Computed values

Ta (Im-3m), P interstitial migration, under 1 bar of P2, as if the solution stayed dilute and no compound formed
functional: RPBE + harmonic transition-state theory on rescaled r2SCAN geometries and vibrations
remark: not checked against measurements
log10 P (permeability in atoms/m/s, T = 400 °C): 13.3
log10 P (permeability in atoms/m/s, T = 800 °C): 15.1